We ran transition-state theory on optB88-vdW//r²SCAN+rVV10 on tricarbonyl(1,3-cyclohexadiene)ruthenium adsorbed on a full inhibitor layer of butylphosphonic acid (bound by BuPO3H2 + OH* → PC4H10O3* + H2O; 0.7 per nm²) on methylated a-SiO₂ slab modeling SiOCH, bearing 2.8 Si-CH₃ groups and 1.4 OH groups per nm² (A = 1.45 nm² per cell) (remark: not checked against measurements; one patch of a glass that a learned potential made; the slab may have a lower form; with estimated vibrations) and found that its molecular desorption activation energy from the local Arrhenius slope at 250 °C is 0.78 eV, its log10 of the molecular desorption rate constant in s⁻¹ at 150 °C is 8.8, its log10 of the molecular desorption rate constant in s⁻¹ at 250 °C is 10.6 and its log10 of the molecular desorption rate constant in s⁻¹ at 350 °C is 11.7.